Task: estimate the r²SCAN result for a single Ga impurity atom in a bond-switched amorphous SiO<sub>2</sub> network at ordinary density (charge +1, mean over cells) (remark: the glass is a bond-switching model).
Answer: Bader charge on the gallium (Ga) atom before migration 0.88 e, total magnetisation at the starting point of the migration path 0 μ_B, nearest-neighbor distance of Ga in the initial state of migration 2.51 Å and network deformation energy of the glass in the initial configuration of the diffusion hop 0.30 eV

Q: What does r2SCAN-D4//PBE0-D3(BJ) give for the gas-phase reaction MoCl5(NHMe) → MoCl5 + NHMe (remark: not checked against measurements)?
A: The bond-breaking enthalpy at 298 K is 158.6 kJ mol⁻¹.

Q: What does HSE06 give for a vacant Si site near the boundary between Si<sub>3</sub>N<sub>4</sub> and a Si(001) substrate (9.3 Å into the Si from interface 2, at a site bonded to 4 Si) (remark: one site in one model; a nearby site is lower; a lower state of another sort isn't counted; the defect moves or rebonds away from this site; this method missed its lab check; includes rebonding)?
A: The optical (vertical) transition level ε<sub>opt</sub>(0→-1) above the valence band edge of Si is 1.00 eV, the Franck-Condon shift in the final state of the 0 → -1 charge transition is 0.31 eV, the optical (vertical) transition level ε<sub>opt</sub>(-1→0) above the valence band edge of Si is 0.37 eV, the Franck-Condon shift in the final state of the -1 → 0 charge transition is 0.33 eV and the ΔQ between the relaxed geometries of charge states 0 and -1 is 9.1 amu^½ Å.

Task: estimate the HSE06 result for an N atom (bonded to 1 Si at 1.84 Å and 3 Ga at 1.97 to 2.06 Å; 2.4 Å from the defect's centre; 0.3 Å into the GaN from the interface at the N face (000-1) of GaN) at interstitial H (charge -1; 2.0 Å into the GaN from the interface at the N face (000-1) of GaN) in a stack of GaN with SiO<sub>2</sub> films on its polar faces (remark: one small model of the interface).
Answer: IAO partial charge on N in the ground state -0.90 e

Q: What does CCSD(T)//ωB97X-D3(BJ) give for the polar dissociation of an isolated Ru(C<sub>2</sub>H<sub>4</sub>)(CO) molecule to Ru(C<sub>2</sub>H<sub>4</sub>)⁻ and CO⁺ by electron impact (remark: not checked against measurements; some of this molecule's thresholds have a large triples correction; a ground state's spin is unsure)?
A: The thermodynamic threshold (T = 0 K) is 15.53 eV.

Task: estimate the HSE06 (partly with r2SCAN force constants) + T-matrix and Boltzmann transport result for a N dopant on an O site (NO) in bixbyite In<sub>2</sub>O<sub>3</sub> (space group Ia-3) (charge +3, 2 unpaired electrons, N relaxed off the site, no free-carrier scattering, 1e20 defects/cm³) (remark: the same calculation in r2SCAN missed its lab check on dopants that give free carriers; the defect's scattering is probably a little low; leaves out scattering by the defect's spin or reorientation; rough, as an atom is too loosely held to be harmonic).
Answer: phonon thermal conductivity k<sub>ph</sub> at 300 K for a Casimir length of 20 nm 3.09 W m-1 K-1, phonon thermal conductivity k<sub>ph</sub> at 300 K for a Casimir length of 100 nm 4.39 W m-1 K-1 and phonon thermal conductivity k<sub>ph</sub> at 300 K for a Casimir length of 1000 nm 6.45 W m-1 K-1

Q: What does detailed balance with unit sticking on RPBE//rev-vdW-DF2 give for CF<sub>2</sub>CO adsorbed on the Ru(0001) surface (remark: the same calculation in rev-vdW-DF2 missed its lab check on binding energies)?
A: The base-10 logarithm of the desorption rate constant in s⁻¹ at 200 °C is -4.3, the base-10 logarithm of the desorption rate constant in s⁻¹ at 300 °C is -0.4 and the base-10 logarithm of the desorption rate constant in s⁻¹ at 400 °C is 2.4.

Task: estimate the PW6B95-D3(BJ)//ωB97X-D3(BJ) result for the gas-phase reaction Si(CH3)2(N(CH3)2)2 + SiH3OH → Si(CH3)2(OSiH3)(N(CH3)2) + HN(CH3)2 (second reactant: a molecular model of a lone silanol, in its smallest model; surface modeled: silica) (remark: not checked against measurements; part of the path wasn't followed, so the barrier may be higher).
Answer: activation enthalpy ΔH‡ at 298 K for the singlet pathway from isolated reactants 42.6 kJ mol⁻¹